Ni2Cu3Al3 (space group P-62m); DFT-r2SCAN; lattice constant a: 6.493 Å; lattice constant c: 2.697 Å; density: 6.558 g/cm³; mean distance to the nearest neighbour: 2.455 Å; shortest distance between two atoms: 2.398 Å
Ca₅Mg (space group P6̄m2); DFT-r2SCAN; lattice constant a: 3.876 Å; lattice constant c: 18.47 Å; density: 1.552 g/cm³; mean distance to the nearest neighbour: 3.698 Å; shortest distance between two atoms: 3.520 Å
Sn₂PtSe₆ (space group C2/m), chlorine-on-selenium substitution (Cl_Se) (next to 1 Pt and 2 Sn), site fraction 1/18; r²SCAN+rVV10; lattice constant a: 13.60 Å; lattice constant b: 3.802 Å; lattice constant c: 8.783 Å; mean distance from the doped site to its 3 nearest neighbours: 2.715 Å; change in volume per atom: -0.622 %
Cd₃SbClI₂ (space group Pm); DFT-r2SCAN; lattice constant a: 7.384 Å; lattice constant b: 4.727 Å; lattice constant c: 7.748 Å
InGa3Al2N6 (space group P31m); DFT-HSE06; lattice constant a: 5.566 Å; lattice constant c: 5.185 Å; density: 5.513 g/cm³; mean distance to the nearest neighbour: 1.929 Å; shortest distance between two atoms: 1.875 Å
SnZrS2Se2 (space group P-1); r²SCAN+D3(BJ); lattice constant a: 3.718 Å; lattice constant b: 6.504 Å; lattice constant c: 7.167 Å; density: 4.832 g/cm³; mean distance to the nearest neighbour: 2.618 Å; mean distance from Zr to its 6 nearest neighbours: 2.655 Å
Pd₈AuZn₂ (space group Immm); DFT-PBEsol; lattice constant a: 4.044 Å; lattice constant b: 6.833 Å; lattice constant c: 11.89 Å
Sr₂Ag₄SbAs₃ (space group C222); DFT-r2SCAN; lattice constant a: 6.306 Å; lattice constant b: 6.350 Å; lattice constant c: 11.59 Å
Mg₄La₃Sc (space group P4/mmm), lithium-on-magnesium substitution (Li_Mg) (9-fold site), dopant: Li, 25%; DFT-r2SCAN; lattice constant a: 3.859 Å; lattice constant c: 15.51 Å; mean distance from the doped site to its 9 nearest neighbours: 3.269 Å; change in volume per atom: -1.386 %
Ti₄Ni₄GeSi₃ (space group Pm); DFT-PBEsol; lattice constant a: 6.119 Å; lattice constant b: 3.645 Å; lattice constant c: 6.986 Å; β of the conventional cell: 90.27 °
VO2 (space group I41/amd); DFT-r2SCAN; lattice constant a: 3.776 Å; lattice constant c: 9.105 Å; density: 4.244 g/cm³; mean distance to the nearest neighbour: 1.897 Å; mean distance from V to its 6 nearest neighbours: 1.916 Å; vs lab value: VO2 (P21/c): density 4.68 g/cm³
ZrS₂I₂, nanosheet; DFT-HSE06; lattice constant a: 7.365 Å; lattice constant b: 12.42 Å; height between the outermost atoms: 3.954 Å